DFT results

* Zr2Co3Ru in P63/mmc, hexagonal: r²SCAN + spin-orbit coupling MCA constant -0.58 MJ/m³, magnetocrystalline anisotropy (MCA) -0.11 meV per magnetic atom